We ran r2SCAN molecular dynamics on the recoil ejection of H from the surface of Si(111) with an on-top H monolayer (one per top Si) plus an additional 0.9 HCl per nm² (1.15 nm² slab at 0 K, outermost H with 1 bond to substrate Si, launched at 3.593 eV along the outward normal, single run) and found that its outward z-displacement of H at time 2.18 fs is 0.53 Å, its outward z-displacement of H at time 5.1 fs is 1.05 Å, its outward z-displacement of H at time 9.62 fs is 1.57 Å and its outward z-displacement of H at time 15.06 fs is 2.01 Å.